Simulation summary

| formula | space group | functional | calculated smallest direct gap [eV] |
|---|---|---|---|
| HfSiO4 | Cmmm | hybrid DFT (HSE06) | 3.489 |